Simulation summary

pristine NiSi(010) in the Pnma setting with b as the smallest lattice parameter, surface Si atom (bonded to 4 Ni, and to S of the adsorbate; level with the adsorbate-free surface's top heavy atom) beside reacted BuSH (split into C4H9S (on Si) and H (on Si)), adsorbed at a surface density of 0.89 × 10¹⁴ per cm² by r²SCAN+rVV10 (remark: the thin slab distorts; the surface is metastable, as it has a lower form; other products may be lower) → shortest bond length Si-Ni 2.27 Å, longest bond length Si-Ni 2.34 Å, bond length Si-S (to the adsorbate) 2.34 Å